Simulation summary

AgCu$_{7}$ (P$\bar{6}$m2) | r²SCAN | DOS near E$_{F}$ (about ±0.2 eV): 0.295 states/eV per atom